Computed values

Task: estimate the SOGGA result for Al substituting for Ni in CoNiCu2 (P-6m2) (1 in 9).
Answer: density of states within about 0.4 eV of the Fermi level 0.966 states/eV per atom, spin polarisation near the Fermi level -41.94 %, net spin moment of the cell 14.5 μB and largest spin moment on one atom 1.561 μB

Q: What does HSE06 give for a V_Zn[0] center (site 3 of 3) in tetragonal Ca₂Au₃Zn₄Al intermetallic (P4̄m2) (30-atom cell)?
A: The density of states within about 0.4 eV of the Fermi level is 0.349 states/eV per atom.

Task: estimate the MS0 result for triclinic C₄Ge₃Si₇ (P1).
Answer: density of states within about 0.4 eV of the Fermi level 0.077 states/eV per atom

Task: estimate the r2SCAN+SOC result for a neutral Ti-on-Ta antisite in Ti2TaSn (P42/mmc) (32-atom cell).
Answer: density of states within about 0.4 eV of the Fermi level 1.321 states/eV per atom

Task: estimate the PBEsol result for a V_Pd[0] center in tetragonal Ti₄Fe₃Pd intermetallic (P4/mmm) (32-atom cell).
Answer: density of states within about 0.4 eV of the Fermi level 0.848 states/eV per atom, net spin moment of the cell 0.000 μB and largest spin moment on one atom 0.000 μB

Task: estimate the PBEsol result for a Zn_Al center (next to 12 Sc) in monoclinic Sc₅Al₃ intermetallic (C2/m) (1 in 12) (remark: doubtful: it relaxed to a cell whose proportions differ from the given one's by over 8%).
Answer: density of states within about 0.4 eV of the Fermi level 1.052 states/eV per atom

Task: estimate the r2SCAN+SOC result for a neutral Si-on-Pt antisite in Ca2PtSi (R3m) (28-atom cell).
Answer: density of states within about 0.4 eV of the Fermi level 0.588 states/eV per atom

Task: estimate the HSE06 result for Sc5SbSe5 (C2/m).
Answer: density of states within about 0.4 eV of the Fermi level 0.302 states/eV per atom

Task: estimate the HSE06 result for an Ag_Au center in orthorhombic Ba₅Au₂Ga intermetallic (Fmmm) (1 in 8).
Answer: density of states within about 0.4 eV of the Fermi level 0.832 states/eV per atom

Q: What does r2SCAN+SOC give for Ir2Ni (Pnma)?
A: The density of states within about 0.4 eV of the Fermi level is 1.255 states/eV per atom.

Task: estimate the PBEsol result for tetragonal Pd₅HgP (palladium mercury phosphide) (P4/mmm).
Answer: density of states within about 0.4 eV of the Fermi level 0.421 states/eV per atom

Q: What does HSE06+D3(BJ) give for a S_Se center (site 1 of 4) in triclinic Ti₂NbMoSe₈ (titanium niobium molybdenum selenide) (P1) (1 in 32)?
A: The density of states within about 0.4 eV of the Fermi level is 0.235 states/eV per atom.

Task: estimate the r2SCAN result for tetragonal Ag₂CuAlSe₄ (silver copper aluminum selenide) (I4̄).
Answer: density of states within about 0.4 eV of the Fermi level 0.621 states/eV per atom

Task: estimate the LDA result for a Se_Ag[0] center in rhombohedral Ag₂CoSn₃Se₈ (silver cobalt tin selenide) (R3̄m) (28-atom cell).
Answer: density of states within about 0.4 eV of the Fermi level 0.270 states/eV per atom, net spin moment of the cell 0.000 μB and largest spin moment on one atom 0.000 μB

Task: estimate the HISS result for tetragonal PtPd₆Cu intermetallic (P4/mmm).
Answer: density of states within about 0.4 eV of the Fermi level 0.944 states/eV per atom

Q: What does v2-sregTM give for trigonal V₂PdAgS₄ (vanadium palladium silver sulfide) (P3̄m1)?
A: The density of states within about 0.4 eV of the Fermi level is 0.430 states/eV per atom.